compound, space group, case, theory, mean outward NN displacement Δr around the defect [angstrom], maximum host-atom displacement Δr_max [angstrom]
Sc3Cu6Ga5, C2/m, "neutral Ga vacancy (5-fold site), 28-atom cell", r²SCAN, -0.067, 0.273